Hf3S3Te2Se (space group C2/m, #12); PET-OMAD-S (machine-learned potential) (remark: doubtful: it includes the strain energy of another functional's geometry); energy relative to the composition-weighted average of HfSSe and HfSTe in their P-3m1 forms: 0.863 meV per atom